We ran DFT (PBE) on SrCaTi$_{2}$O$_{6}$ [I$\bar{4}$2m] (remark: doubtful: it includes the strain energy of another functional's geometry) and found that its formation enthalpy is -3.1 eV per atom. We ran SevenNet-0+D3(BJ) (machine-learned potential) on MgB$_{2}$Cl$_{8}$ [P$\bar{3}$m1] and found that its formation enthalpy is -1.2 eV per atom. We ran rVV10 on W7Nb [P-4m2] and found that its formation enthalpy is 0.1 eV per atom. We ran r2SCAN meta-GGA on TaWAl$_{6}$ [P4/mmm] and found that its formation enthalpy is -0.3 eV per atom. We ran PBE+U on Li3Ni3MnO8 [C2/m] and found that its formation enthalpy is -1.6 eV per atom. When SnCN2H5Br3 [Amm2] is calculated with PBE+D3, the formation enthalpy is -0.6 eV per atom. We ran r2SCAN meta-GGA on WMo$_{3}$ [Cmmm] and found that its formation enthalpy is 0.0 eV per atom. When InGaSeTe [P$\bar{6}$m2] is calculated with PET-MAD-S 1.6+D3(BJ) (machine-learned potential), the formation enthalpy is -0.6 eV per atom.